Calculations on Ru2CoPt4Ag (P4/mmm) with PBEsol (remark: without LO-TO splitting) yield a top optical phonon of 232 cm⁻¹.
Calculations on Pb3CdSSe3 (Imm2) (+2% uniaxial deformation along [100], cell otherwise fixed) with PBEsol yield a theoretical band gap of 0.87 eV.
With HSE06, we obtain for MgCd2Hg2Se5 (C2/m) a density of states within about 0.2 eV of the Fermi level of 0.152 states/eV per atom.
Calculations on Ba2SnTiO6 (Fm-3m) with MACE-MPA-0 (machine-learned potential) yield an energy relative to the P4/mmm structure of -7.96 meV/atom.